First-principles data

Formula	Space group	Functional	Magnetization M [μB/atom]
MoRhV2	P4/mmm	r2SCAN	0.25
Sr11Ir4O24	I41/a	r2SCAN	0.11